With r2SCAN+rVV10, we obtain for the niobium selenide Nb3Se2 [I4/mmm] a lowest optical phonon at the zone centre (negative if imaginary) of 59.19 cm⁻¹. With GLLB-SC, we obtain for the titanium platinum silicide TiPtSi [F-43m] (under biaxial strain of +0.5% in the (001) plane) a theoretical smallest direct gap of 2.340 eV. With DFT-PBEsol, we obtain for O2 Se1 Sr1 Zr1 [P4mm] a bulk modulus of 93 GPa. Calculations on the niobium cobalt germanide NbCoGe [P63mc] with hybrid DFT (HSE06) yield a theoretical band gap of 0.00 eV. With DFT (LDA), we obtain for the titanium tungsten germanide TiWGe4 [F222] a formation energy of -0.24 eV/atom. With PBEsol+U, we obtain for Cu1 K1 O2 Rb4 Se1 [P4/mmm] (remark: doubtful) a hole mass (harmonic mean over directions) of 2.091 m_e. With AM05, we obtain for C1 Ge3 Si2 Sn2 [Pmm2] a density of states within about 0.2 eV of the Fermi level of 0.151 states/eV per atom. Calculations on the cesium lanthanum yttrium sulfide Cs3LaY2S6 [Cm] (lattice fixed to that of Cs3LaSc2S6) with DFT (r2SCAN) (remark: without LO-TO splitting) yield a highest zone-center phonon of 285 cm-1.